First-principles data

MnHfO4 [P2/c] | r²SCAN+U | largest sphere-integrated spin magnetisation: 2.54 μB